Re on C's site in C (space group Fd-3m) (charge +1, 2 unpaired electrons, no free-carrier scattering, 1e20 defects/cm³) was studied in r2SCAN + T-matrix and Boltzmann transport (remark: this method missed its lab check on dopants that give free carriers; leaves out scattering by the defect's spin or reorientation), where its lattice thermal conductivity at 200 K equals 444 W/(m K), its lattice thermal conductivity at 400 K equals 400 W/(m K) and its lattice thermal conductivity at 600 K equals 375 W/(m K).
Within HSE06 (partly with r2SCAN force constants) + T-matrix and Boltzmann transport, oxygen at the germanium position in zinc-blende GeSi (ordered model, charge -1, 1 unpaired electron, O relaxed off the site, like an interstitial beside a vacancy, no free-carrier scattering, 1e20 defects/cm³) (remark: the same calculation in r2SCAN missed its lab check on dopants that give free carriers; leaves out scattering by the defect's spin or reorientation; from a small supercell, whose images affect the defect strongly; the real, disordered material conducts heat much less well) is found to have a lattice thermal conductivity at 200 K of 46.1 W/(m K), a lattice thermal conductivity at 400 K of 28.2 W/(m K) and a lattice thermal conductivity at 600 K of 22.0 W/(m K).